{"formula": "4H-SiC(0001), with one OH on each top Si atom", "case": "reaction O-H* + RuCp2 → O-Ru(C5H5)* + CpH (RuCp2 = bis(cyclopentadienyl)ruthenium), 0.98 nm² cell", "xc": "optB88-vdW//r2SCAN+rVV10", "remark": "r2SCAN+rVV10 missed its lab check on barriers; a lower path may exist; on the hexagonally stacked one of this polytype's two terraces", "activation barrier (from the adsorbed state) [eV]": 2.71, "transition-state energy (relative to the separated reactants) [eV]": 2.05}
{"formula": "hydroxylated m-ZrO₂(1̄11) with 4.5 bridging OH/nm²", "case": "reaction Ru(C6H6)(chd) → Ru(C6H6)* + chd (Ru(C6H6)(chd) = (benzene)(1,3-cyclohexadiene)ruthenium), A = 1.33 nm² per cell", "xc": "HSE06-D3(BJ)//r2SCAN+rVV10", "remark": "r2SCAN+rVV10 missed its lab check on barriers; a lower path may exist", "activation barrier (from the adsorbed state) [eV]": 2.07, "transition-state energy (relative to the separated reactants) [eV]": 0.87}
{"formula": "bare (100) face of TiN", "case": "reaction [CHO2]* + Mo(CO)6 → [CHO2]Mo(CO)5* + CO at a full inhibitor layer of HCOOH (bound by HCOOH → CHO2* + ½ H2; 5.6 per nm²), A = 1.78 nm² per cell", "xc": "r2SCAN+rVV10", "remark": "not checked against measurements; from a constrained structure, not a true saddle; its electronic state is in doubt", "activation barrier (from the adsorbed state) [eV]": 1.81}
{"formula": "bare (0001) face of ruthenium", "case": "reaction C8H10N* + H2 → PhNMe2 + H* at a full inhibitor layer of N,N-dimethylaniline (bound by PhNMe2 → C8H10N* + ½ H2; 1.9 per nm²), A = 1.57 nm² per cell", "xc": "optB88-vdW//r2SCAN+rVV10", "remark": "r2SCAN+rVV10 missed its lab check on layers' densities and losses; a lower path may exist; the saddle may be that of another motion", "activation barrier (from the adsorbed state) [eV]": 0.47, "transition-state energy (relative to the separated reactants) [eV]": 0.35, "largest barrier from a minimum on the path itself [eV]": 0.93}
{"formula": "bare (0001) face of cobalt", "case": "reaction C2H5O* + H2 → EtOH + H* at a full inhibitor layer of ethanol (bound by EtOH → C2H5O* + ½ H2; 5.4 per nm²), A = 1.47 nm² per cell", "xc": "optB88-vdW//r2SCAN+rVV10", "remark": "r2SCAN+rVV10 missed its lab check on layers' densities and losses; a bond of the adsorbed molecule is much longer than in the gas", "activation barrier (from the adsorbed state) [eV]": 0.55}
{"formula": "disordered RuO₂ adlayer on Ru(0001) with surface OH coverage of 3.8 per nm² (model of native RuOx on Ru)", "case": "reaction Ru(EtCp)2 → C14H17Ru* + H* (by C-H scission; Ru(EtCp)2 = bis(ethylcyclopentadienyl)ruthenium) at a full inhibitor layer of bis(dimethylamino)dimethylsilane (bound by SiMe2(NMe2)2 + H* → SiC4H12N* + C2H7N; 1.9 per nm²), less one molecule per cell,, A = 1.57 nm² per cell", "xc": "r2SCAN+rVV10", "remark": "not checked against measurements; an unconfirmed saddle; its electronic state is in doubt; one patch of a glass that a learned potential made", "activation barrier (from the adsorbed state) [eV]": 1.13}
{"formula": "amorphous HfO2 with 6.7 OH per nm²", "case": "reaction Mo(PhEt)2 → Mo(PhEt)* + PhEt (Mo(PhEt)2 = bis(ethylbenzene)molybdenum), 1.19 nm² cell", "xc": "rev-vdW-DF2//r2SCAN+rVV10", "remark": "r2SCAN+rVV10 missed its lab check on barriers; a lower path may exist; an approximate top, which may be no true saddle; crowded by its periodic images; its electronic state is in doubt; one patch of a glass that a learned potential made; the saddle covers only part of the step", "activation barrier (from the adsorbed state) [eV]": 2.25, "transition-state energy (relative to the separated reactants) [eV]": 1.09}
{"formula": "Co native oxide surface model: wurtzite CoO(0001), 5.7 OH/nm², all bridging", "case": "reaction O-H* + HfCp2Me2 → O-Hf(C5H5)Me2* + CpH (HfCp2Me2 = bis(cyclopentadienyl)dimethylhafnium), A = 1.40 nm² per cell", "xc": "HSE06-D3(BJ)//r2SCAN+rVV10", "remark": "r2SCAN+rVV10 missed its lab check on barriers; a lower path may exist", "activation barrier (from the adsorbed state) [eV]": 0.99, "transition-state energy (relative to the separated reactants) [eV]": 0.13}
{"formula": "β-Si₃N₄(0001) surface with 6.0 Cl atoms and 6.0 NH groups per nm²", "case": "reaction Ru(tmm)(CO)3 → Ru(tmm)(CO)2* + CO (Ru(tmm)(CO)3 = tricarbonyl(trimethylenemethane)ruthenium), A = 1.50 nm² per cell", "xc": "HSE06-D3(BJ)//r2SCAN+rVV10", "remark": "r2SCAN+rVV10 missed its lab check on barriers", "activation barrier (from the adsorbed state) [eV]": 1.83, "transition-state energy (relative to the separated reactants) [eV]": 1.40}
{"formula": "(2×1) oxygen-covered W(110) surface (½ ML in threefold sites)", "case": "reaction Ru(EtCp)2 → C14H17Ru* + H* (by C-H scission, with the H going to the surface's O; Ru(EtCp)2 = bis(ethylcyclopentadienyl)ruthenium), A = 1.13 nm² per cell", "xc": "optB88-vdW//r2SCAN+rVV10", "remark": "r2SCAN+rVV10 missed its lab check on barriers", "activation barrier (from the adsorbed state) [eV]": 0.50, "transition-state energy (relative to the separated reactants) [eV]": -0.57}
{"formula": "bare (110) face of molybdenum", "case": "reaction C3H4F3S* → C3H3F3 + SH* at a full inhibitor layer of CF3C2H4SH (bound by CF3C2H4SH → C3H4SF3* + ½ H2; 5.9 per nm²), A = 1.54 nm² per cell", "xc": "rev-vdW-DF2//r2SCAN+rVV10", "remark": "r2SCAN+rVV10 missed its lab check on layers' densities and losses; from a constrained structure, not a true saddle; the products lie above the transition state; the saddle may be that of another motion", "activation barrier [eV]": 1.14}
{"formula": "amorphous SiO₂ with 4.1×10¹⁴ OH/cm²", "case": "reaction C2F3O2* + H2 → CF3COOH + H* at a full inhibitor layer of CF3COOH (bound by CF3COOH + OH* → C2O2F3* + H2O; 3.4 per nm²), A = 1.45 nm² per cell", "xc": "rev-vdW-DF2//r2SCAN+rVV10", "remark": "r2SCAN+rVV10 missed its lab check on layers' densities and losses; one patch of a glass that a learned potential made; the slab has a lower form", "activation barrier (from the adsorbed state) [eV]": 1.81, "transition-state energy (relative to the separated reactants) [eV]": 1.70, "reaction energy (from the separated reactants to the adsorbed products) [eV]": 0.51, "reaction energy (from the separated reactants to the separated products) [eV]": 0.88, "desorption energy of the gaseous product [eV]": 0.37}
{"formula": "a-MoO₃ with 4.1 OH/nm² (Mo native oxide model)", "case": "reaction O-H* + Ru(EtCp)2 → O-Ru(EtCp)* + EtCpH (Ru(EtCp)2 = bis(ethylcyclopentadienyl)ruthenium) at a full inhibitor layer of bis(dimethylamino)dimethylsilane (bound by SiMe2(NMe2)2 + H* → SiC4H12N* + C2H7N; 2.0 per nm²), less one molecule per cell,, A = 1.46 nm² per cell", "xc": "HSE06-D3(BJ)//r2SCAN+rVV10", "remark": "not checked against measurements; from a constrained structure, not a true saddle; one patch of a glass that a learned potential made; the adsorbed precursor is ionized, so this holds only at about one per cell", "activation barrier (from the adsorbed state) [eV]": 2.38}
{"formula": "hydroxylated hexagonal La2O3(0001), with 10.0 OH per nm²", "case": "reaction O-H* + HfCp(NMe2)3 → O-Hf(C5H5)(NMe2)2* + HNMe2 (HfCp(NMe2)3 = (cyclopentadienyl)tris(dimethylamido)hafnium), 1.20 nm² cell", "xc": "ωB97M-V//r2SCAN+rVV10", "remark": "r2SCAN+rVV10 missed its lab check on barriers; includes a rearrangement of the surface; the slab has a lower form; the surface has many forms, and lower ones may exist", "activation barrier (from the adsorbed state) [eV]": 0.35}
{"formula": "bare cubic TaN(100), distorted", "case": "reaction Mo(cht)(CO)3 → Mo(cht)(CO)2* + CO* (Mo(cht)(CO)3 = tricarbonyl(cycloheptatriene)molybdenum), 1.54 nm² cell", "xc": "RPBE//r2SCAN+rVV10", "remark": "r2SCAN+rVV10 missed its lab check on barriers; a structure isn't fully relaxed; its electronic state is in doubt; the adsorbed molecule has a nearly broken bond; the ideal slab's distortion is peculiar to this cell", "activation barrier (from the adsorbed state) [eV]": 2.15}
{"formula": "2×1-reconstructed Ge(100) with both atoms of each dimer terminated by one H apiece", "case": "reaction Ge-H* + MoF6 → Ge-MoF5* + HF, A = 1.28 nm² per cell", "xc": "r2SCAN+rVV10", "remark": "this method missed its lab check on barriers; an electron probably moves on adsorption; the path was followed in a higher electronic state", "activation barrier (from the adsorbed state) [eV]": 1.45}
{"formula": "bare Ir(111)", "case": "reaction RuCp2 → C10H9Ru* + H* (by C-H scission; RuCp2 = bis(cyclopentadienyl)ruthenium), 1.02 nm² cell", "xc": "rev-vdW-DF2//r2SCAN+rVV10", "remark": "r2SCAN+rVV10 missed its lab check on barriers; a higher saddle may lie on the way; crowded by its periodic images; the adsorbed molecule has a nearly broken bond", "activation barrier (from the adsorbed state) [eV]": 1.35}
{"formula": "Si(110) slab with one H adsorbed on each Si atom of the top layer", "case": "reaction Si-H* + MoOCl4 → Si-MoOCl3* + HCl, A = 1.25 nm² per cell", "xc": "rev-vdW-DF2//r2SCAN+rVV10", "remark": "r2SCAN+rVV10 missed its lab check on barriers; a lower path may exist; a spin crossing wasn't calculated; an electron probably moves on adsorption; its electronic state is in doubt", "activation barrier (from the adsorbed state) [eV]": 1.48}
{"formula": "non-crystalline Al₂O₃ with an areal fluorine density of 7.2 atoms nm⁻²", "case": "reaction F* + Hf(MeCp)2Me(OMe) → OMe* + Hf(MeCp)2MeF (Hf(MeCp)2Me(OMe) = methoxo(methyl)bis(methylcyclopentadienyl)hafnium), A = 2.22 nm² per cell", "xc": "HSE06-D3(BJ)//r2SCAN+rVV10", "remark": "r2SCAN+rVV10 missed its lab check on barriers; a higher saddle may lie on the way; one patch of a glass that a learned potential made; the slab has a lower form", "activation barrier (from the adsorbed state) [eV]": 1.24, "transition-state energy (relative to the separated reactants) [eV]": -1.08}
{"formula": "OH-terminated a-WO₃ (4.1 OH/nm²) as a model for tungsten native oxide", "case": "reaction C4H10O3P* + H2 → BuPO3H2 + H* at a full inhibitor layer of butylphosphonic acid (bound by BuPO3H2 + OH* → PC4H10O3* + H2O; 1.4 per nm²), A = 1.46 nm² per cell", "xc": "rev-vdW-DF2//r2SCAN+rVV10", "remark": "r2SCAN+rVV10 missed its lab check on layers' densities and losses; a lower path may exist; one patch of a glass that a learned potential made", "activation barrier (from the adsorbed state) [eV]": 2.17, "transition-state energy (relative to the separated reactants) [eV]": 2.08}
{"formula": "bare Cu(111)", "case": "reaction C4H9S* + H2O → Et2S + OH* at a full inhibitor layer of diethyl sulfide (bound by Et2S → C4H9S* + ½ H2; 2.7 per nm²), 1.48 nm² cell", "xc": "r2SCAN+rVV10", "remark": "this method missed its lab check on layers' densities and losses", "activation barrier (from the adsorbed state) [eV]": 0.60, "transition-state energy (relative to the separated reactants) [eV]": 0.17, "reaction energy (from the separated reactants to the adsorbed products) [eV]": -0.97, "reaction energy (from the separated reactants to the separated products) [eV]": 0.04, "desorption energy of the gaseous product [eV]": 1.01}